Computed values

HSEsol+SOC run on TiMoAlN (No. 164), oxygen substituting for nitrogen (ON) (next to 6 Mo), 1 in 8 finished: density of states within about 0.4 eV of the Fermi energy = 0.354 states/eV per atom
rev-vdW-DF2 run on Mn₄ZnN₃ (No. 194), aluminum substituting for zinc (AlZn), 25% Al finished: density of states within about 0.4 eV of the Fermi energy = 0.641 states/eV per atom, DOS spin polarization near EF = -26.80 %, total magnetization of the cell = 31.93 Bohr magnetons, highest spin moment of any atom = 2.324 Bohr magnetons
r2SCAN+SOC run on Ta₄W₃ (No. 139), neutral tungsten vacancy (VW) (next to 4 Ta and 4 W), 35-atom cell finished: density of states within about 0.4 eV of the Fermi energy = 0.892 states/eV per atom
PBEsol run on Ti₃TaCoAl₅ (No. 99), neutral aluminum-on-titanium antisite defect (AlTi) (site 2 of 3), 40-atom cell finished: density of states within about 0.4 eV of the Fermi energy = 0.674 states/eV per atom
MGGAC run on Hf2VN3 (P-3m1), neutral V vacancy, 24-atom cell (remark: doubtful: the run may have ended in a false, metastable or unconverged electronic or spin state) finished: density of states within about 0.4 eV of the Fermi energy = 0.365 states/eV per atom, DOS spin polarization near EF = 11.96 %, total magnetization of the cell = 0.466 Bohr magnetons, highest spin moment of any atom = 0.101 Bohr magnetons
optB88-vdW run on Sn₈As₆SeS (No. 71) finished: density of states within about 0.4 eV of the Fermi energy = 0.443 states/eV per atom
PBEsol run on ScPd₅As (No. 123), gallium substituting for arsenic (GaAs), 1 in 4 finished: density of states within about 0.4 eV of the Fermi energy = 0.191 states/eV per atom
HSE06 run on BaTeSe₂ (No. 99) (remark: doubtful: the k-mesh, or the interpolation on it, may be too coarse) finished: density of states within about 0.4 eV of the Fermi energy = 0.053 states/eV per atom
PBEsol run on hexagonal BaFeO₃, sodium substituting for barium (NaBa) (site 2 of 2), 1 in 6 finished: density of states within about 0.4 eV of the Fermi energy = 0.286 states/eV per atom, DOS spin polarization near EF = -18.51 %, total magnetization of the cell = 20.16 Bohr magnetons, highest spin moment of any atom = 3.414 Bohr magnetons
HSE06 run on Zr₅Ru₆Al (No. 71) finished: density of states within about 0.4 eV of the Fermi energy = 0.199 states/eV per atom
r²SCAN run on Cu₁₇In₂ (No. 166) finished: density of states within about 0.4 eV of the Fermi energy = 0.332 states/eV per atom
PBEsol run on ZrNi₈ (No. 139) finished: density of states within about 0.4 eV of the Fermi energy = 1.365 states/eV per atom, DOS spin polarization near EF = -31.62 %, highest spin moment of any atom = 0.335 Bohr magnetons
r²SCAN run on Zr₆InSb (No. 200) finished: density of states within about 0.4 eV of the Fermi energy = 1.172 states/eV per atom
PBEsol run on Mn₂CoPdNi₄ (No. 47), ruthenium substituting for cobalt (RuCo), 1 in 4 finished: density of states within about 0.4 eV of the Fermi energy = 1.168 states/eV per atom, DOS spin polarization near EF = 15.26 %, total magnetization of the cell = 35.67 Bohr magnetons, highest spin moment of any atom = 3.039 Bohr magnetons
PBEsol run on ZnV2O4 (I41/amd), Gd substituting for V, 1 in 8 (remark: not the ground state) finished: density of states within about 0.4 eV of the Fermi energy = 0.559 states/eV per atom, DOS spin polarization near EF = 73.24 %, total magnetization of the cell = 20.8 Bohr magnetons, highest spin moment of any atom = 6.756 Bohr magnetons
PBEsol run on Ag₂V₃S₆Se (No. 157) finished: density of states within about 0.4 eV of the Fermi energy = 0.461 states/eV per atom